First-principles data

Compound & Case & Functional & Remark & Result \\
\hline
extra Na atom in methyl-doped organosilicate glass (SiCOH) at one CH3 to three Si & charge 0, mean over cells' lowest sites & r²SCAN & the glass is a bond-switching model & Bader charge of Na 0.42 e; net spin moment 1 μB \\
substitutional Na on the Ti site in amorphous Ti₄₂Si₈N₅₀ & mean over sites & r²SCAN & a learned potential made the glass & Bader charge of Na 0.83 e; Bader volume of Na 7.2 Å³; magnetic moment of Na 0.0 μB; distance from Na to its nearest atom 2.22 Å \\